## C18H17N3O (P21/m)
r2SCAN+rVV10 results
C 2p PDOS per atom integrated over occupied states: 2.8
mean energy of the filled carbon 2p states measured from the valence band edge: -5.00 eV
H 1s PDOS per atom integrated over occupied states: 0.7
mean energy of the filled hydrogen 1s states measured from the valence band edge: -5.64 eV
O 2p PDOS per atom integrated over occupied states: 4.7
mean energy of the filled oxygen 2p states measured from the valence band edge: -2.79 eV

## ordered Hf0.75Ti0.25P (P3m1)
r²SCAN results
Hf 5d PDOS per atom integrated over occupied states: 3.1
Ti 3d PDOS per atom integrated over occupied states: 3.0
titanium 3d band centre (filled states only, Fermi level at zero): -2.69 eV
P 3p PDOS per atom integrated over occupied states: 3.8
phosphorus 3p band centre (filled states only, Fermi level at zero): -4.13 eV

## Os3AlSi2 (P4/mmm)
r²SCAN results
Os 5d PDOS per atom integrated over occupied states: 7.3
osmium 5d band centre (filled states only, Fermi level at zero): -3.16 eV
Al 3p PDOS per atom integrated over occupied states: 2.1
aluminum 3p band centre (filled states only, Fermi level at zero): -4.76 eV
Si 3p PDOS per atom integrated over occupied states: 2.6
silicon 3p band centre (filled states only, Fermi level at zero): -5.45 eV

## Lu2Te5O13 (P-1)
r2SCAN+rVV10 results
Lu 5d PDOS per atom integrated over occupied states: 1.2
mean energy of the filled lutetium 5d states measured from the valence band edge: -3.46 eV
Lu 4f PDOS per atom integrated over occupied states: 14
mean energy of the filled lutetium 4f states measured from the valence band edge: -2.08 eV
Te 5s PDOS per atom integrated over occupied states: 1.4
mean energy of the filled tellurium 5s states measured from the valence band edge: -8.10 eV

## CaPd4In3 (P4/mmm)
r²SCAN results
Pd 4d PDOS per atom integrated over occupied states: 9.4
palladium 4d band centre (filled states only, Fermi level at zero): -3.17 eV
In 5s PDOS per atom integrated over occupied states: 1.1
indium 5s band centre (filled states only, Fermi level at zero): -6.32 eV
In 5p PDOS per atom integrated over occupied states: 2.2
indium 5p band centre (filled states only, Fermi level at zero): -3.27 eV

## Bi7Ti4TaO21 (C2)
r²SCAN results
Ta 5d PDOS per atom integrated over occupied states: 2.3
mean energy of the filled tantalum 5d states measured from the valence band edge: -3.93 eV
O 2p PDOS per atom integrated over occupied states: 4.9
mean energy of the filled oxygen 2p states measured from the valence band edge: -2.54 eV

## GdThPd2 (Amm2)
r²SCAN results
Th 5f PDOS per atom integrated over occupied states: 0.5
thorium 5f band centre (filled states only, Fermi level at zero): -2.21 eV
Pd 4d PDOS per atom integrated over occupied states: 9.1
palladium 4d band centre (filled states only, Fermi level at zero): -3.71 eV

## Co9Ge4B2 (I-42m)
r²SCAN results
B 2p PDOS per atom integrated over occupied states: 2.7
boron 2p band centre (filled states only, Fermi level at zero): -5.11 eV

## TaRuRhGe (I-4m2)
r²SCAN results
Ta 5d PDOS per atom integrated over occupied states: 3.8
tantalum 5d band centre (filled states only, Fermi level at zero): -3.73 eV
Ru 4d PDOS per atom integrated over occupied states: 7.4
ruthenium 4d band centre (filled states only, Fermi level at zero): -2.98 eV
Rh 4d PDOS per atom integrated over occupied states: 8.3
rhodium 4d band centre (filled states only, Fermi level at zero): -3.53 eV

## IrPtZn4Ge2 (P-6m2)
r²SCAN results
Ir 5d PDOS per atom integrated over occupied states: 8.4
iridium 5d band centre (filled states only, Fermi level at zero): -3.54 eV
Pt 5d PDOS per atom integrated over occupied states: 9.1
platinum 5d band centre (filled states only, Fermi level at zero): -4.65 eV
Zn 3d PDOS per atom integrated over occupied states: 10
zinc 3d band centre (filled states only, Fermi level at zero): -7.88 eV

## Fe3Cr2Sn(PO4)6 (P1)
r2SCAN+U results
Fe 3d PDOS per atom integrated over occupied states: 5.6
iron 3d band centre (filled states only, Fermi level at zero): -7.90 eV
Cr 3d PDOS per atom integrated over occupied states: 4.1
chromium 3d band centre (filled states only, Fermi level at zero): -3.43 eV
Sn 5s PDOS per atom integrated over occupied states: 0.6
tin 5s band centre (filled states only, Fermi level at zero): -10.90 eV

## La4AgTe3 (P2/c)
r2SCAN+rVV10 results
Ag 4d PDOS per atom integrated over occupied states: 9.7
silver 4d band centre (filled states only, Fermi level at zero): -5.20 eV
La 5d PDOS per atom integrated over occupied states: 2.2
lanthanum 5d band centre (filled states only, Fermi level at zero): -2.41 eV
La 4f PDOS per atom integrated over occupied states: 0.1
lanthanum 4f band centre (filled states only, Fermi level at zero): -2.24 eV